Computed values

monoclinic Bi4Cs4HgRb4Zn (C2/m) by PBEsol -> theoretical VBM–CBM gap 0.40 eV
rhombohedral Au3Pt4 (R3) by HSE12s -> theoretical VBM–CBM gap 0.00 eV
tetragonal FeNi9Zn2 (P4/mmm), at p = 2.5 GPa by PBEsol -> theoretical VBM–CBM gap 0.00 eV
rhombohedral InPTeZn (R3m) by HSE06 -> theoretical VBM–CBM gap 1.29 eV
monoclinic AsGa4In3P6 (Cm), under biaxial strain of -2.25% in the (100) plane, other dimensions fixed by HSE06 -> theoretical VBM–CBM gap 2.04 eV
Rb3MnO4 (I-42m) by HSE06 -> theoretical VBM–CBM gap 3.70 eV
Ta2V2CrRh (Cm) by mBEEF -> theoretical VBM–CBM gap 0.00 eV
tetragonal Mo4Ti3 (I4/mmm), at p = 2.5 GPa by optB88-vdW -> theoretical VBM–CBM gap 0.00 eV
orthorhombic Al2In3P3Sb2 (Imm2), +1% axial strain in the [100] direction by evGW0@r²SCAN -> theoretical VBM–CBM gap 1.19 eV
tetragonal Ba2F6Mg (I4/mmm), shear strain of +2.25% between the [001] and [100] directions by v2-sregTM -> theoretical VBM–CBM gap 7.01 eV
hexagonal HfN6Zr5 (P-62m) by HISS+SOC -> theoretical VBM–CBM gap 0.00 eV
K6Fe2O5 (Cm), -0.8% uniaxial strain along [001] by r2SCAN -> theoretical VBM–CBM gap 1.99 eV
cubic Co2FeZn (Fm-3m) by HSE06 -> theoretical VBM–CBM gap 0.00 eV
rhombohedral LaMg2O6Ta (R-3), at p = 10 GPa by DD-RSH-CAM -> theoretical VBM–CBM gap 7.19 eV
monoclinic Cd4S3Se (Pm), shear strain of +1.5% between the [100] and [001] directions by GLLB-SC -> theoretical VBM–CBM gap 1.99 eV
monoclinic Ge7SeSnTe7 (Cm) by TASK -> theoretical VBM–CBM gap 0.56 eV